DFT results

AgSn3 (I4/mmm) | AM05 | electronic DOS in a window of about ±0.2 eV centered on the Fermi energy 0.459 states/eV per atom | mean magnitude of the group velocity on the Fermi surface 10.23 10⁵ m/s